Simulation summary

Na3Er2BiS6 (C2/m, no. 12)
functional: r2SCAN
mean atomic volume: 22.7 A^3/atom

HfAuZn (P6_3/mmc, no. 194)
functional: r2SCAN
mean atomic volume: 17.9 A^3/atom

Sc2Pd2Sn (P4/mbm, no. 127)
functional: r2SCAN
mean atomic volume: 18.9 A^3/atom

La3Pd7Sb4 (C2/m, no. 12)
functional: r2SCAN
mean atomic volume: 21.5 A^3/atom

TlGeON (Pca21)
functional: r²SCAN+rVV10
mean atomic volume: 16.2 A^3/atom

Pd3Au2Sb2 (C2/m, no. 12)
functional: r2SCAN
mean atomic volume: 18.2 A^3/atom

GdMnTeO6 (C2/c, no. 15)
functional: r²SCAN+U
mean atomic volume: 12.8 A^3/atom

C18H24CuN2O12 (P-1, no. 2)
functional: r²SCAN+rVV10
mean atomic volume: 8.7 A^3/atom